DFT results

| Compound | Symmetry | System | Method | Remark | Result |
|---|---|---|---|---|---|
| interstitial O in amorphous In-Zn oxide (In:Zn = 1:3) | - | mean over 6 sites with 2 In + 2 Zn around the defect's anion, Fermi level at the conduction band minimum, against ½O2 | hybrid DFT (HSE06) | a learned potential made the glass; not checked against measurements, and a related check on crystals missed | formation energy of the defect in the -2 charge state -0.25 eV |
| CuAl<sub>2</sub> | I4/mcm, #140 | boron interstitial, most favorable position, B surrounded by 5 Al and 2 Cu atoms, supplied by B<sub>2</sub>H<sub>6</sub> decomposition with H<sub>2</sub> evolution | DFT (r2SCAN) | not checked against measurements | heat of solution without zero-point correction 1.23 eV; dissolution energy including zero-point vibrational energy 0.89 eV |
| RuSi | Pm-3m, #221 | anti-site disordering, degree of long-range order η = 0.75, 1 for perfect order, 0 for a random alloy | DFT (PBEsol) | the lattice partly rebuilt itself on relaxing; a cell changed shape, which a film might not allow; not fully relaxed | typical d<sub>NN</sub>(Ru–Ru) 2.78 Å; typical d<sub>NN</sub>(Ru→Si) 2.39 Å; typical d<sub>NN</sub>(Si–Si) 2.62 Å |
| a free-standing (110) film of 6 cation layers cut from tetragonal (P42/nmc) HfO2 | - | indexed on a 3.6 × 3.6 × 5.2 Å cell, with 1 H2O taken up on each face per 26 Å² cell | r2SCAN on r2SCAN+rVV10 geometries | not checked against measurements; it may have no barrier to the lower form; sensitive to the arrangement of H; only metastable | unsigned vacuum potential jump ΔV<sub>vac</sub> between opposite faces 0.03 eV |
| amorphous In-Ga-Zn-O (In:Ga:Zn = 2:1:1) | - | Zn atom (bonded to 4 O; to 5 O without the defect; 2.29 Å from the defect) at an O vacancy holding one H (charge -1; as H on metal; the missing O was bonded to 1 In, 1 Ga and 2 Zn; nearest metals In at 1.8 Å, Zn at 2.0 Å, Zn at 2.3 Å, Ga at 2.7 Å and Ga at 3.5 Å) | LAK on r2SCAN geometries | such values missed their lab check; a learned potential made the glass; it may ionize in a larger cell; metals trap two of the electrons, and in HSE06 such forms are almost never as stable as charge +1 | C_Q(⁶⁷Zn) -22.9 MHz |
| freestanding Hf<sub>0.5</sub>Zr<sub>0.5</sub>O<sub>2</sub> membrane with (010) faces and 6 cation layers, derived from the polar oIII polymorph (Pca2_1) | - | polar c axis, layer-by-layer Hf/Zr ordering, 3 adsorbed H<sub>2</sub>O per face per 27 Å² surface unit cell | r2SCAN+rVV10 | not checked against measurements | average bond length of 4-fold coordinated surface O 2.18 Å; mean Bader charge q<sub>B</sub> of μ_4-O at the surface -1.34 e; mean OH–cation bond distance for surface OH with 1 cation neighbour 2.02 Å; average Bader charge of surface OH bonded to 1 cation -0.66 e; mean surface M–(μ_2-OH) distance 2.15 Å; average q<sub>Bader</sub> of surface OH bound to 2 cations -0.68 e |
| the reaction CoH(PF3)* → Co(PF3)* + H* on Al/Co-terminated CoAl(110) | - | - | rev-vdW-DF2 | this method puts whole depositions too far uphill; a ligand is bound by another atom than usual; the program warned about an electronic state | ΔE of reaction with adsorbates at infinite separation -0.15 eV |
| rutile TiO2 with 1 Be for Ti and 1 interstitial Be in 16 formula units | - | lowest arrangement found, stress-free, space group C2/m | DD-PBE0 on r2SCAN+rVV10 geometries | not checked against measurements; the rutile cell is partly reconstructed; the rutile cell can't hold a distortion that may lower it | calculated bandgap 3.22 eV |